Computed values

1. 4H-SiC (space group P6_3mc), Be incorporated on the Si sublattice paired with F incorporated on the C sublattice, 4H polytype, charge 0, spin 1/2, on the hexagonal site of Si and the quasi-cubic site of C, about C1 symmetry, nucleus: C with 4 Si at 1.88 to 1.89 Å, 4.6 Å from the atom with the most spin: r2SCAN on HSE06 geometries (remark: this charge is never the stable one; in a test radical the isotropic part was over 25% off the all-electron value) ¹³C Fermi contact term a 18.7 MHz, ¹³C anisotropic hyperfine parameter b (A∥ = a + 2b) 1.37 MHz
2. cubic C (space group Fd-3m), substitutional Be paired with substitutional Sn, charge +1, spin 1/2, about Cs symmetry, nucleus: C with 4 C at 1.53 to 1.55 Å, 2.36 Å from the atom with the most spin, mean of 2 alike: r2SCAN on HSE06 geometries (remark: in a test radical the isotropic part was over 25% off the all-electron value) ¹³C Fermi contact term a 9.50 MHz, ¹³C anisotropic hyperfine parameter b (A∥ = a + 2b) 2.67 MHz